According to hybrid DFT (HSE06), 4H-germanium(0001) surface (13.2 Å film, hydrogen-capped) has a conduction band minimum below the vacuum level of 3.71 eV.